Crystal & Symmetry & Case & Functional & Remark & Result \\
\hline
monoclinic tin niobate (SnNb2O6) & C2/c & Sn-site In (In_Sn) & r2SCAN with HSE06 band edges & - & PL FWHM (300 K, hole capture, initial charge -1) 0.50 eV \\
(010) triclinic AsS2Te surface & P1 & S-terminated, with Te beneath, from the bulk band edges & HSE06 & - & ionisation energy 5.2 eV \\
(001) orthorhombic lanthanum lutetium oxide surface & - & terminated by 2 O, with O beneath & r2SCAN & - & outward relaxation of surface O atoms relative to the slab center -0.35 Å \\
(110) monoclinic cobalt metagermanate surface & - & O-terminated, with Co beneath & r2SCAN+U & - & E_surf 0.9 J/m² \\
rhombohedral AlCdSbTe & R3m & Al-site Mg (Mg_Al), under the most favorable growth conditions for the defect & r2SCAN+rVV10 with HSE06 band edges & - & ΔH_f (E_F = E_VBM + E_g/2) 0.47 eV \\
Ba6Te3SeS2 & C2/m & F on Se's site, in the growth that favours it most & r2SCAN+rVV10 with HSE06 band edges & - & formation energy (charge +1, Fermi level at VBM) -1.30 eV; formation energy (charge 0, Fermi level at VBM) 1.01 eV \\
monoclinic CaNSr & C2/m & - & r2SCAN+rVV10 & - & theoretical single-layer band gap 0.00 eV \\
rhombohedral O16Sr2Zr7 & R-3 & O-site F (F_O), at (0.01, 0.28, 0.96), Wyckoff 18f, defect E_form minimized over allowed chemical potentials & r2SCAN with HSE06 band edges & further charges may be stable & ΔH_f (E_F = E_VBM + E_g/2) -1.04 eV \\